First-principles data

Q: What does BEEF-vdW give for Pt7Ag (Fm-3m)?
A: The E_form is 0.0 eV per atom.

Task: estimate the LAK result for TaPt6Ga (P4/mmm) (remark: doubtful: it includes the strain energy of another functional's geometry).
Answer: E_form -0.6 eV per atom

Task: estimate the r2SCAN result for TaCo3Al2 (P4/mmm).
Answer: bulk modulus K 214 GPa

Task: estimate the PBEsol result for AuSn (Pm-3m).
Answer: E_form -0.1 eV per atom
Measurements on AuSn (nickel arsenide structure, P63/mmc) find a formation enthalpy of -31 kJ/mol, or -0.16 eV/atom.

Task: estimate the mBEEF result for Sn2ZnCdTe4 (P3m1) (+2% equibiaxial strain in (0001)).
Answer: theoretical E_gap 0.4 eV

Task: estimate the PBEsol result for Ga7P2N4Sb (R3m).
Answer: theoretical E_gap 0.0 eV

Q: What does HSE06 give for ordered VS0.5Se1.5 (Pmn21) (+3% equibiaxial strain in (001))?
A: The theoretical E_gap is 0.0 eV.

Task: estimate the LAK result for TiF3Cl (Pm-3m).
Answer: average volume per atom 13 Å^3/atom

Q: What does r2SCAN give for SrGa2P2 (P63/mmc)?
A: The average volume per atom is 22 Å^3/atom.

Task: estimate the PBEsol result for Sr3PbSn2O9 (P-3m1).
Answer: average volume per atom 14 Å^3/atom

Task: estimate the LDA result for aluminium phosphide (P63/mmc) (remark: without LO-TO splitting).
Answer: highest optical phonon frequency at Γ 469 cm-1

Task: estimate the r2SCAN result for lanthanum yttrium oxide (R-3) (-1.5% equibiaxial strain in (11-20)).
Answer: theoretical minimum vertical band gap 4.860 eV

Q: What does PBEsol give for KYO2 (P63/mmc) (10 GPa)?
A: The bulk modulus K is 131 GPa.

Task: estimate the PBEsol result for zinc-blende Si0.5Ge0.5 (-2.4% [001] uniaxial strain).
Answer: average volume per atom 21 Å^3/atom

Q: What does MACE-MPA-0 (machine-learned potential) give for LaCrH6 (R-3m) (remark: not the ground state; without LO-TO splitting)?
A: The highest optical phonon frequency at Γ is 1685 cm-1.

Q: What does HSE06+D3(BJ) give for C12H14Cl2N2O8 (P-1) (remark: doubtful: it includes the strain energy of another functional's geometry)?
A: The E_form is -0.1 eV per atom.

Q: What does TASK give for Cd2Mg2SSe3 (P3m1)?
A: The direction-averaged hole mass mh (harmonic mean) is 0.552 m_0.

Task: estimate the PBEsol result for Ta5W4Al (P4/mmm).
Answer: average volume per atom 17 Å^3/atom

Task: estimate the GW (G₀W₀@r²SCAN) result for PdTeO3 (P21/m).
Answer: theoretical minimum vertical band gap 2.101 eV and median optical transition energy 6.683 eV

Task: estimate the rVV10 result for ordered ZrSe1.2Te0.8 (P-3m1) (-0.5% equibiaxial strain in (0001)).
Answer: average volume per atom 28 Å^3/atom

Task: estimate the PBEsol result for Ti5Pt (C2/m).
Answer: electronic density of states near the Fermi level (within about 0.2 eV) 1.455 states/eV per atom, Voigt–Reuss–Hill shear modulus 55.40 GPa, E_VRH 147.0 GPa, VRH Poisson's ratio 0.327, polycrystalline longitudinal elastic wave velocity vl 5.337 km/s and polycrystalline shear wave velocity 2.706 km/s

Task: estimate the BEEF-vdW result for Sn3S3Se2Te (P3m1) (+1.6% (0001) biaxial strain, out-of-plane dimension fixed) (remark: doubtful: the average over energy may be far from the value at the Fermi level itself, and can even change the other way).
Answer: electronic density of states near the Fermi level (within about 0.2 eV) 0.148 states/eV per atom

Q: What does r2SCAN give for Rb2PbTe2 (Ibam)?
A: The direction-averaged hole mass mh (harmonic mean) is 1.638 m_0.

Q: What does M06-SX give for SnPt3Te8 (P-3m1)?
A: The theoretical E_gap is 0.0 eV.